Simulation summary

Compound & Symmetry & Functional & Result \\
\hline
Mn$_4$BC & I422 & HSE06 & DOS near E$_F$ (about ±0.2 eV) 0.626 states/eV per atom \\
Ge$_4$Te$_7$Se & P3m1 & PBEsol & mean atomic volume 26 Å³/atom \\
K$_2$NaAsBr$_2$Cl$_4$ & I4/mmm & r²SCAN & lowest zone-center optical phonon frequency (negative if imaginary) -62.97 cm-1; ε$_∞$ (isotropic average) 3.177; n$_∞$ (orientational average) 1.782; birefringence (n$_e$ − n$_o$) 0.092 \\
BaSeI & C2/m & HSE06 & calculated E$_g$ 1.7 eV \\